With DFT (PBEsol), we obtain for K₂HgSiS₃Se in Cm a softest optical mode frequency at q = 0 (negative if unstable) of 43.91 cm⁻¹, an average high-frequency dielectric constant of 5.356 and an orientationally averaged refractive index in the long-wavelength limit of 2.314.
Calculations on CaIn₂O₄ in Cmcm with DFT (PBEsol) yield a softest optical mode frequency at q = 0 (negative if unstable) of 51.67 cm⁻¹, an average high-frequency dielectric constant of 4.763 and an orientationally averaged refractive index in the long-wavelength limit of 2.183.
With DFT (PBEsol), we obtain for La₂SnSe₄ in C2/m (on the lattice of Y2SnSe4) a softest optical mode frequency at q = 0 (negative if unstable) of 52.64 cm⁻¹.
Calculations on Ga3AlN2As2 in R3m (on the lattice of Ga3AlN2P2) with DFT (r2SCAN) yield a softest optical mode frequency at q = 0 (negative if unstable) of 50.89 cm⁻¹.
Calculations on MgZrAg in P63/mmc with hybrid DFT (HSE06) yield a softest optical mode frequency at q = 0 (negative if unstable) of 68.02 cm⁻¹.
With PET-OMAD-S (machine-learned potential), we obtain for Pt2SeS in Fmmm a softest optical mode frequency at q = 0 (negative if unstable) of 56.13 cm⁻¹.
Calculations on Ba₄RhAsBrCl in P2/m with r2SCAN+D3(BJ) yield a softest optical mode frequency at q = 0 (negative if unstable) of 29.34 cm⁻¹.
Calculations on TiCu₂Ga in P4/mmm with DFT-LDA yield a softest optical mode frequency at q = 0 (negative if unstable) of 129.0 cm⁻¹.